Calculated properties

LDA predicts that PtRu$_{3}$SiGe$_{3}$ (No. 6) has a volume per atom of 14 Å³/atom.